Simulation summary

Within r2SCAN+rVV10 with HSE06 band edges, matlockite-type PbBrF(001) covered by cubic SiGe(110) is found to have a valence-band offset (SiGe minus PbBrF) of 2.52 eV.

tetragonal ZnSiAs₂(100) covered by orthorhombic SiS₂(010) was studied in r2SCAN+rVV10 with HSE06 band edges, where its valence-band offset (SiS₂ minus ZnSiAs₂) equals -1.63 eV and its conduction-band offset (SiS₂ minus ZnSiAs₂) equals 0.55 eV.

hexagonal CdS(10-10) covered by low-temperature CrI₃(0001) was studied in r2SCAN+rVV10 with HSE06 band edges, where its valence-band offset (CrI₃ minus CdS) equals 0.20 eV and its conduction-band offset (CrI₃ minus CdS) equals -0.51 eV.

I4mm Pb2ZrTiO6(110) [perovskite (100)] on R3m InGaZnO4(11-20) was studied in r2SCAN+rVV10 with HSE06 band edges, where its valence-band offset (Pb₂ZrTiO₆ minus InGaZnO₄) equals 0.79 eV.

Within r2SCAN+rVV10 with HSE06 band edges, cubic CaSe(100) covered by orthorhombic perovskite BaTiO₃(100) is found to have a valence-band offset (BaTiO₃ minus CaSe) of -2.45 eV and a conduction-band offset (BaTiO₃ minus CaSe) of -1.78 eV.

Within r2SCAN+rVV10 with HSE06 band edges, rhombohedral BaTiO₃(11-20) covered by orthorhombic BaZnF₄(010) is found to have a valence-band offset (BaZnF₄ minus BaTiO₃) of -2.23 eV and a conduction-band offset (BaZnF₄ minus BaTiO₃) of 1.27 eV.

Within HSE06, cubic AlP(110) covered by cubic ZnSe(110) is found to have a valence-band offset (ZnSe minus AlP) of -0.04 eV.

Within r2SCAN+rVV10 with HSE06 band edges, orthorhombic CaBr₂(010) covered by cubic InSb(100) is found to have a valence-band offset (InSb minus CaBr₂) of 3.08 eV and a conduction-band offset (InSb minus CaBr₂) of -2.72 eV.

Within r2SCAN+rVV10 with dielectric-dependent hybrid r2SCAN band edges, cubic ZnSe(110) covered by tetragonal AgInS₂(110) (remark: not checked against measurements) is found to have a valence-band offset (AgInS₂ minus ZnSe) of 0.01 eV and a conduction-band offset (AgInS₂ minus ZnSe) of -0.98 eV.

Within r2SCAN+rVV10 with HSE06 band edges, tetragonal BaSrTi₂O₆(100) [perovskite (110)] covered by cubic ZnSe(110) is found to have a valence-band offset (ZnSe minus BaSrTi₂O₆) of 2.72 eV and a conduction-band offset (ZnSe minus BaSrTi₂O₆) of 1.76 eV.

Within r2SCAN+rVV10 with HSE06 band edges, rhombohedral RbDyO₂(10-14) covered by orthorhombic CuSbS₂(100) (remark: 4f levels left out) is found to have a valence-band offset (CuSbS₂ minus RbDyO₂) of 1.45 eV and a conduction-band offset (CuSbS₂ minus RbDyO₂) of -1.95 eV.

I-42d CuGaTe2(110) on I-42d CuInTe2(110) was studied in r2SCAN+rVV10, where its valence-band offset (CuGaTe₂ minus CuInTe₂) equals 0.06 eV.

Within r2SCAN+rVV10 with HSE06 band edges, tetragonal CuInS₂(101) covered by cubic CuI(110) (remark: this method missed its lab check) is found to have a valence-band offset (CuI minus CuInS₂) of 0.38 eV and a conduction-band offset (CuI minus CuInS₂) of 1.75 eV. Experiment gives the interface of CuI with CuInS2 a valence band offset of 0.1 eV (in size, core-level XPS).

Within r2SCAN+rVV10 with HSE06 band edges, P2/c ScTaO4(010) on R-3c Al2O3(01-12) is found to have a valence-band offset (ScTaO₄ minus Al₂O₃) of -0.47 eV and a conduction-band offset (ScTaO₄ minus Al₂O₃) of -2.88 eV.

P-3m1 La2O3(0001) on Fm-3m NaBr(110) was studied in r2SCAN+rVV10 with HSE06 band edges, where its valence-band offset (La₂O₃ minus NaBr) equals 0.81 eV and its conduction-band offset (La₂O₃ minus NaBr) equals 0.75 eV.

Pnma YScO3(001) on Pnma PrScO3(100) was studied in r2SCAN+rVV10 with HSE06 band edges (remark: 4f levels left out), where its valence-band offset (YScO₃ minus PrScO₃) equals 0.24 eV and its conduction-band offset (YScO₃ minus PrScO₃) equals 0.48 eV.

Within r2SCAN+rVV10 with HSE06 band edges, TiO₂(101) (I4₁/amd) covered by C54 RuAl₂(101) is found to have a valence-band offset (RuAl₂ minus TiO₂) of 3.42 eV and a conduction-band offset (RuAl₂ minus TiO₂) of 0.42 eV.

Within r2SCAN+rVV10 with HSE06 band edges, monoclinic SrBiO₃(10-1) covered by orthorhombic YF₃(010) is found to have a valence-band offset (YF₃ minus SrBiO₃) of -4.38 eV and a conduction-band offset (YF₃ minus SrBiO₃) of 4.85 eV.

C2/c Ta2O5(100) on R-3c LaAlO3(0001) was studied in r2SCAN+rVV10 with HSE06 band edges, where its valence-band offset (Ta₂O₅ minus LaAlO₃) equals 0.97 eV and its conduction-band offset (Ta₂O₅ minus LaAlO₃) equals 0.41 eV.

Within r2SCAN+rVV10, tetragonal CuInSe₂(110) covered by tetragonal AlGaAs₂(100) [zincblende (110)] (remark: not checked against measurements) is found to have a valence-band offset (AlGaAs₂ minus CuInSe₂) of -0.28 eV and a conduction-band offset (AlGaAs₂ minus CuInSe₂) of 1.07 eV.

Within r2SCAN+rVV10 with HSE06 band edges, hexagonal BaAgSb(10-10) covered by anti-K2NiF4-type Ca₄Bi₂O(001) is found to have a valence-band offset (Ca₄Bi₂O minus BaAgSb) of -0.89 eV and a conduction-band offset (Ca₄Bi₂O minus BaAgSb) of -0.32 eV.

Within HSE06, F-43m ZnSe(110) on I-42d CuInS2(110) is found to have a valence-band offset (ZnSe minus CuInS₂) of -0.42 eV.

tetragonal Ga₂AsP(112) [zincblende (110)] covered by tetragonal AlGaAs₂(112) [zincblende (110)], coincidence cell 3 was studied in HSE06 (remark: not checked against measurements), where its valence-band offset (AlGaAs₂ minus Ga₂AsP) equals -0.02 eV and its conduction-band offset (AlGaAs₂ minus Ga₂AsP) equals -0.02 eV.

Within r2SCAN+rVV10 with HSE06 band edges, cubic MgSe(100) covered by tetragonal Ba₃In₂O₆(001) is found to have a valence-band offset (Ba₃In₂O₆ minus MgSe) of -1.72 eV and a conduction-band offset (Ba₃In₂O₆ minus MgSe) of -2.14 eV.

Within HSE06, tetragonal AlInP₂(112) [zincblende (110)] covered by tetragonal AgInS₂(110), coincidence cell 2 (remark: not checked against measurements) is found to have a valence-band offset (AgInS₂ minus AlInP₂) of -0.32 eV and a conduction-band offset (AgInS₂ minus AlInP₂) of -1.05 eV.

cubic Si(110) covered by cubic Y₂O₃(110) was studied in r2SCAN+rVV10 with HSE06 band edges, where its valence-band offset (Y₂O₃ minus Si) equals -3.89 eV and its conduction-band offset (Y₂O₃ minus Si) equals 0.68 eV. Measurements on the interface of Si with Y2O3 find a valence band offset of 1.6 eV (in size, film, XPS) and a conduction band offset of 3.3 eV (in size, film, XPS).

cubic Ge(110) covered by tetragonal InGaAs₂(100) [zincblende (110)] was studied in r2SCAN+rVV10 with HSE06 band edges (remark: not checked against measurements), where its valence-band offset (InGaAs₂ minus Ge) equals -0.44 eV and its conduction-band offset (InGaAs₂ minus Ge) equals -0.56 eV.

Within r2SCAN+rVV10 with HSE06 band edges, cubic YNiBi(100) covered by tetragonal BaTiO₃(100) is found to have a valence-band offset (BaTiO₃ minus YNiBi) of -3.64 eV and a conduction-band offset (BaTiO₃ minus YNiBi) of -0.58 eV.

Within r2SCAN+rVV10 with HSE06 band edges, F-43m ZnTe(110) on F-43m TbNiSb(110) (remark: 4f levels left out) is found to have a valence-band offset (ZnTe minus TbNiSb) of -1.08 eV and a conduction-band offset (ZnTe minus TbNiSb) of 0.50 eV.

tetragonal K₂HgO₂(110) covered by anosovite-type Ta₃N₅(001) was studied in r2SCAN+rVV10 with HSE06 band edges, where its valence-band offset (Ta₃N₅ minus K₂HgO₂) equals 1.83 eV and its conduction-band offset (Ta₃N₅ minus K₂HgO₂) equals 0.78 eV.

Within r2SCAN+rVV10 with HSE06 band edges, rhombohedral Al₂O₃(0001) covered by rhombohedral ZnGeO₃(0001) is found to have a valence-band offset (ZnGeO₃ minus Al₂O₃) of -0.87 eV and a conduction-band offset (ZnGeO₃ minus Al₂O₃) of -4.60 eV.

P-4m2 AlInAs2(100) [zincblende (110)] on F-43m SiC(100) was studied in r2SCAN+rVV10 with HSE06 band edges, where its valence-band offset (AlInAs₂ minus SiC) equals 0.81 eV and its conduction-band offset (AlInAs₂ minus SiC) equals -0.02 eV.